The Co_Ti defect in rutile (titanium(IV) oxide) (charge -2, spin 3/2, about D2h symmetry, nucleus: Co with 6 O at 2.05 to 2.08 Å, part of the defect and with the most spin) was studied in PBEsol on HSE06 geometries (remark: transition-metal guests' couplings missed their lab check; the orbital term is left out, and may be large), where its one-third of the trace of the ⁵⁹Co hyperfine tensor equals -139 MHz and its ⁵⁹Co anisotropic HFCC T (A∥ = a_iso + 2T) equals -25.3 MHz.
Interstitial Co in diamond cubic Si in Fd-3m (charge 0, spin 1/2, about D3d symmetry, nucleus: Co with 6 Si at 2.33 Å, part of the defect and with the most spin) was studied in HSE06 hybrid DFT (remark: transition-metal guests' couplings missed their lab check; not HSE06's ground state; the orbital term is left out, and may be large), where its one-third of the trace of the ⁵⁹Co hyperfine tensor equals 105 MHz and its ⁵⁹Co anisotropic HFCC T (A∥ = a_iso + 2T) equals 131 MHz.